Computed values

r²SCAN run on byströmite (magnesium antimonate), neutral vacant magnesium site (Va_Mg), 36-atom supercell finished: average outward displacement of the defect's nearest neighbors = 0.060 Å, greatest distance moved by any host atom = 0.087 Å
PBEsol run on SeO3 (Pnma) finished: calculated bandgap energy = 0.63 eV